With r2SCAN, we obtain for BaPd5 (P6/mmm) a formation energy per atom of -0.36 eV/atom. With r2SCAN, we obtain for Ni8Pt8B (I4/mmm, no. 139) a formation energy per atom of -0.11 eV/atom. Calculations on W2Si (P4/nmm, no. 129) with r2SCAN yield a formation energy per atom of -0.15 eV/atom. With r²SCAN+rVV10, we obtain for Ba3AuO4 (Pmma) a formation energy per atom of -2.31 eV/atom. Calculations on Li2MgZrO4 (I-4m2, no. 119) with r2SCAN yield a formation energy per atom of -2.96 eV/atom. Calculations on Mg2RhH6 (Fm-3m) with r2SCAN yield a formation energy per atom of -0.27 eV/atom. Calculations on CrSi2 (Cccm, no. 66) (nonmagnetic calculation) with r2SCAN yield a formation energy per atom of -0.25 eV/atom. Measurements on CrSi2 (hexagonal, P6222) find a formation enthalpy of -100.5 kJ/mol (298 K). With HSE06+D3, we obtain for CaNiSb2 (I-42d, no. 122) a formation energy per atom of -0.52 eV/atom. With r2SCAN, we obtain for ZrAu (P4mm, no. 99) a formation energy per atom of -0.54 eV/atom. With r²SCANh, we obtain for Zn12TlSn12As6P17 (P1, no. 1) a formation energy per atom of -0.24 eV/atom. With r²SCAN+rVV10, we obtain for Ag3NbTe4 (P-43m, no. 215) a formation energy per atom of -0.25 eV/atom. Calculations on TmRhGe (Pnma) with r2SCAN yield a formation energy per atom of -1.09 eV/atom. Calculations on In3Se (R-3m, no. 166) with r²SCAN+rVV10 yield a formation energy per atom of -0.28 eV/atom. Calculations on Rb3Ti8O8N4 (P2_1/m, no. 11) with r2SCAN yield a formation energy per atom of -2.50 eV/atom. Calculations on MgCd3Sb8Si2Br16 (P-3m1, no. 164) with r²SCAN+rVV10 yield a formation energy per atom of -0.75 eV/atom. Calculations on MgMoN2 (P6_3/mmc, no. 194) with r²SCAN+rVV10 yield a formation energy per atom of -1.13 eV/atom.